Computed values

a-InGaZnO₄ (cooling rate 270 K/ps), O atom (neighbours Ga at 1.85 Å (which has 4 O), Ga at 1.90 Å (4 O), Ga at 1.98 Å (5 O)), defect-free quenched configuration #6 by r2SCAN ΔSCF (remark: not checked against measurements; a learned potential made the glass) → core-electron binding energy shift ΔCEBE of O 1s from the O mean in the defect-free film 0.29 eV
(101) face of alpha-cristobalite SiO₂ carrying 4.9 hydroxyls per square nanometre as single silanols, O atom (in C10H12HfLaO3; bonded to H and Hf; accepting an H bond from O) of the adsorbed product of the step Hf-O-H* + LaCp3 → Hf-O-La(C5H5)2* + CpH (earlier: HfCl4 binds at O-H and loses Cl as HCl, then H2O replaces the grafted group's Cl with OH, releasing HCl (three times)), areal coverage of 0.61 per square nanometer by r2SCAN ΔSCF on r2SCAN+rVV10 geometries (remark: not checked against measurements; the product may have lower forms) → shift in O 1s core ionisation energy relative to oxygen attached to 2 H in H₂O gas -2.24 eV, O 1s initial-state shift vs. O bound to 2 H in H₂O(g) 0.39 eV, final-state relaxation contribution to the O 1s chemical shift from oxygen bonded to 2 hydrogen atoms in the free H₂O molecule -2.63 eV